Formula  System  Theory  CBM depth below vacuum [eV]
C3NH5Cl  2D slab  hybrid DFT (HSE06)  2.1